CsBaVO4 (Pnma) by r²SCAN → calculated band gap 4.42 eV
Hf4Fe2Ga5 (P2/m) by r²SCAN → electrons per atom (filled shells, Ga 4p) 2.2, band centre from the Fermi level (filled shells, Ga 4p) -3.10 eV